DFT-LDA run on cotunnite HfO2, point defect W(Hf), sublattice concentration 1/8 finished: theoretical widest gap in the density of states around E_F = 2.115 eV, theoretical energy gap between occupied and unoccupied states = 0.081 eV [experimental value: undoped HfO2 (phase not stated): band gap = 5.5 eV]
HSE06 hybrid DFT run on Mg3MnO4 (space group Cmmm, No. 65), point defect Ni(Mn), sublattice concentration 1/8 finished: theoretical widest gap in the density of states around E_F = 3.847 eV, theoretical energy gap between occupied and unoccupied states = 3.847 eV, net μ_spin per cell = 3 Bohr magnetons, maximum spin magnetic moment on a single atom = 4.397 Bohr magnetons